Calculated properties

compound	system	functional	remark	electric quadrupole coupling constant C_Q of the O-17 nucleus [MHz]	η (EFG)
amorphous InGaZnO4 (cooled at 3 K/ps)	O atom (bonded to 1 In, 1 Ga and 1 Zn; 3.36 Å from the defect) at an O vacancy (charge 0; the missing O was bonded to 2 In and 1 Ga; nearest metals Ga at 1.5 Å, In at 1.8 Å, In at 2.4 Å, Zn at 3.2 Å and Zn at 3.2 Å)	r2SCAN meta-GGA	such values missed their lab check; a learned potential made the glass	5.15	0.59